bare Ru(0001), Br atom (bonded to 3 Ru of the surface) of adsorbed atomic Br, coverage 0.99 per nm² by PBEsol ΔSCF on r2SCAN+rVV10 geometries (remark: not checked against measurements) → Br 3d5/2 binding energy shift relative to Br bonded to H in gas-phase HBr (work function of the adsorbate-free surface added) -2.79 eV
dehydrated amorphous SiO2 with strained, exposed Si sites and 1.4 free OH/nm², Br atom (in Br3Hf; bonded to Hf; one of 2 alike) of reacted HfBr4 (split into Br3Hf (on O and Si) and Br (on Si)), coverage 0.69 per nm² by PBEsol ΔSCF on r2SCAN+rVV10 geometries (remark: not checked against measurements; one small patch, and a learned potential made the glass; the surface is metastable, as it has a lower form; other products may be lower) → Br 3d5/2 BE shift (reference: Br attached to Hf in HfBr4 vapor) -1.68 eV
hydroxylated α-Al2O3(0001) (15.3 bridging OH/nm²), Br atom (bonded to Al; accepting an H bond from O; one of 3 alike) of intact adsorbed AlBr3, coverage 0.73 per nm² by PBEsol ΔSCF on r2SCAN+rVV10 geometries (remark: not checked against measurements) → Br 3d5/2 BE shift (reference: Br attached to Al in AlBr3 vapor) -4.11 eV
uncovered (111) face of copper, Br atom (bonded to Zr, and to 2 Cu of the surface; one of 2 alike) of intact adsorbed ZrBr4, coverage 1.14 per nm² by RPBE ΔSCF on r2SCAN+rVV10 geometries (remark: not checked against measurements) → Br 3d5/2 binding energy shift relative to Br bonded to Zr in gas-phase ZrBr4 (work function of the adsorbate-free surface added) -2.31 eV
p(2×2)-O/Ir(111) (0.25 ML, fcc hollow), Br atom (bonded to H, and to Ir of the surface; donating an H bond to O) of intact adsorbed HBr, coverage 0.98 per nm² by PBEsol ΔSCF on r2SCAN+rVV10 geometries (remark: not checked against measurements; at best metastable, as a reacted form is lower) → Br 3d5/2 binding energy shift relative to Br bonded to H in gas-phase HBr (work function of the adsorbate-free surface added) -1.43 eV
pristine (0001) facet of β-phase Si3N4, Br atom (bonded to H, and to Si of the surface) of intact adsorbed HBr, coverage 0.67 per nm² by r2SCAN ΔSCF on r2SCAN+rVV10 geometries (remark: not checked against measurements; the surface is metastable, as it has a lower form; at best metastable, as a reacted form is lower) → Br 3d5/2 BE shift (reference: Br attached to H in HBr vapor) 0.11 eV, initial-state term of ΔEB(Br 3d5/2) relative to Br attached to H in HBr gas 2.21 eV, screening contribution to the Br 3d5/2 binding energy shift with respect to Br bound to H in gaseous HBr -2.10 eV
Si(100)-(2×1), with one Cl on each dimer atom, Br atom (bonded to Si of the surface) of reacted HfBr4 (split into Br3ClHf (with Cl from the slab, with no bond to the surface) and Br (on Si)), coverage 0.85 per nm² by r2SCAN ΔSCF on r2SCAN+rVV10 geometries (remark: not checked against measurements; other products may be lower) → Br 3d5/2 BE shift (reference: Br attached to Hf in HfBr4 vapor) -1.51 eV, initial-state term of ΔEB(Br 3d5/2) relative to Br attached to Hf in HfBr4 gas 0.19 eV, screening contribution to the Br 3d5/2 binding energy shift with respect to Br bound to Hf in gaseous HfBr4 -1.70 eV
O-terminated TiN(111) (1 ML of O on the sites of the next N layer, with H on one third of the O atoms), Br atom (no bond to the surface; accepting 2 H bonds from O) of reacted HBr (split into Br (with no bond to the surface) and H (on O)), coverage 1.08 per nm² by RPBE ΔSCF on r2SCAN+rVV10 geometries (remark: not checked against measurements; an idealized termination; other products may be lower) → Br 3d5/2 binding energy shift relative to Br bonded to H in gas-phase HBr (work function of the adsorbate-free surface added) -5.99 eV
clean NiSi(010) (Pnma setting, b the shortest axis), Br atom (bonded to Si; one of 3 alike) of intact adsorbed SiBr4, coverage 0.89 per nm² by RPBE ΔSCF on r2SCAN+rVV10 geometries (remark: not checked against measurements; the thin slab distorts; the surface is metastable, as it has a lower form; at best metastable, as a reacted form is lower; a charge-transfer final state, so the main line may lie higher) → Br 3d5/2 binding energy shift relative to Br bonded to Si in gas-phase SiBr4 (work function of the adsorbate-free surface added) -1.40 eV
bare Rh(111), Br atom (in BrSi; bonded to Si) of reacted SiBr4 (split into BrSi (on Rh) and 3 × Br (on Rh)), coverage 1.01 per nm² by r2SCAN ΔSCF on r2SCAN+rVV10 geometries (remark: not checked against measurements; other products may be lower) → Br 3d5/2 binding energy shift relative to Br bonded to Si in gas-phase SiBr4 (work function of the adsorbate-free surface added) -2.07 eV, initial-state Br 3d5/2 chemical shift referenced to Si-bonded Br in the free SiBr4 molecule, after adding the surface's pre-adsorption work function 0.17 eV, electronic relaxation part of the work-function-corrected bromine 3d5/2 XPS shift vs. Br attached to Si in SiBr4 vapour (Φ of the adsorbate-free surface added) -2.24 eV
OH-terminated m-HfO2(-111) (terminal OH: 2.3 nm⁻², bridging OH: 2.3 nm⁻²), Br atom (in Br3Hf; bonded to Hf) of reacted HfBr4 (split into Br3Hf (on Hf and O) and Br (on Hf)), coverage 0.76 per nm² by PBEsol ΔSCF on r2SCAN+rVV10 geometries (remark: not checked against measurements; other products may be lower) → Br 3d5/2 BE shift (reference: Br attached to Hf in HfBr4 vapor) -2.14 eV
bare CoSi2(111), ending in a Si-Co-Si trilayer, Br atom (bonded to Si and Co of the surface; one of 2 alike) of reacted Br2 (split into 2 × Br (on Co and Si)), coverage 0.91 per nm² by PBEsol ΔSCF on r2SCAN+rVV10 geometries (remark: not checked against measurements; other products may be lower) → Br 3d5/2 BE shift vs. Br bound to Br in Br2(g), with the adsorbate-free surface's work function added -3.24 eV